Simulation summary

amorphous indium gallium zinc oxide with an atomic ratio of In:Ga:Zn = 1:3:2, Ga atom (with a share of the trapped electrons; neighbours O at 1.84, 1.85 and 1.89 Å; nearest metal Ga at 2.87 Å; 1.67 Å from the defect) at an O vacancy (charge 0; the missing O was bonded to 2 Ga and 1 Zn; nearest metals Ga at 1.6 Å, Ga at 1.7 Å, Zn at 1.8 Å, Ga at 3.7 Å and Zn at 3.9 Å) | LAK on r²SCAN geometries (remark: such values missed their lab check; a learned potential made the glass) | nuclear quadrupole coupling constant C_Q of ⁷¹Ga: -15.4 MHz | electric-field-gradient (EFG) asymmetry η: 0.49
amorphous form of InGaZnO₄, Ga atom (bonded to 4 O; 3.46 Å from the defect) at interstitial H (charge -1; as H on metal; nearest metals Zn at 1.7 Å, Zn at 1.7 Å, Ga at 2.8 Å, Zn at 3.4 Å and Ga at 3.5 Å) | LAK on r²SCAN geometries (remark: such values missed their lab check; a learned potential made the glass; usually not the lowest form at this charge; includes a lasting rearrangement of the glass) | nuclear quadrupole coupling constant C_Q of ⁷¹Ga: -17.2 MHz
amorphous indium gallium zinc oxide with an atomic ratio of In:Ga:Zn = 1:2:1, Ga atom (bonded to 4 O at 1.80 to 1.93 Å) (the higher in coupling of 2 such), pristine structure from quench run 3 | LAK on r²SCAN geometries (remark: such values missed their lab check; a learned potential made the glass) | nuclear quadrupole coupling constant C_Q of ⁷¹Ga: 16.9 MHz
amorphous In-Ga oxide (In:Ga = 1:5), Ga atom (neighbours O at 1.83, 1.83, 1.90 and 1.93 Å; nearest metal Ga at 2.82 Å; 3.17 Å from the defect) at interstitial H (charge +1; as a hydroxyl; nearest metals Ga at 2.5 Å, Ga at 2.5 Å, Ga at 2.7 Å, Ga at 2.8 Å and Ga at 3.1 Å) | HSE06 on r²SCAN geometries (remark: such values missed their lab check; a learned potential made the glass) | nuclear quadrupole coupling constant C_Q of ⁷¹Ga: 23.7 MHz | electric-field-gradient (EFG) asymmetry η: 0.36
amorphous indium gallium zinc oxide with an atomic ratio of In:Ga:Zn = 3:2:1, Ga atom (bonded to 4 O at 1.84 to 1.90 Å) (the lower in coupling of 2 such), pristine structure from quench run 2 | LAK on r²SCAN geometries (remark: such values missed their lab check; a learned potential made the glass) | nuclear quadrupole coupling constant C_Q of ⁷¹Ga: 18.9 MHz
amorphous In-Ga-Zn oxide (In:Ga:Zn = 1:3:6), Ga atom (neighbours O at 1.85, 1.86 and 1.91 Å; H at 1.54 Å; nearest metal Zn at 3.01 Å; 1.54 Å from the defect) at an O vacancy holding one H (charge -1; as H on metal; the missing O was bonded to 1 In, 1 Ga and 1 Zn; nearest metals Ga at 2.1 Å, Zn at 2.3 Å, Zn at 3.1 Å, In at 3.4 Å and Zn at 3.5 Å) | LAK on r²SCAN geometries (remark: such values missed their lab check; a learned potential made the glass; it may ionize in a larger cell; metals trap two of the electrons, and in HSE06 such forms are almost never as stable as charge +1) | nuclear quadrupole coupling constant C_Q of ⁷¹Ga: -27.8 MHz | electric-field-gradient (EFG) asymmetry η: 0.60
amorphous form of Ga₂O₃, Ga atom (bonded to 4 O; 3.07 Å from the defect) at interstitial H (charge -1; as H on metal; nearest metals Ga at 1.5 Å, Ga at 3.0 Å, Ga at 3.1 Å, Ga at 3.1 Å and Ga at 3.2 Å) | DFT-r2SCAN (remark: such values missed their lab check; a learned potential made the glass; usually not the lowest form at this charge) | nuclear quadrupole coupling constant C_Q of ⁷¹Ga: 12.2 MHz | electric-field-gradient (EFG) asymmetry η: 0.37
amorphous indium gallium zinc oxide with an atomic ratio of In:Ga:Zn = 2:1:1, Ga atom (bonded to 4 O; 2.61 Å from the defect) at interstitial H (charge +1; as a hydroxyl; nearest metals In at 2.6 Å, Ga at 2.6 Å, In at 2.7 Å, Ga at 2.8 Å and In at 2.8 Å) | DFT-r2SCAN (remark: such values missed their lab check; a learned potential made the glass; the sign means little, as η is near 1) | nuclear quadrupole coupling constant C_Q of ⁷¹Ga: -19.3 MHz | electric-field-gradient (EFG) asymmetry η: 0.93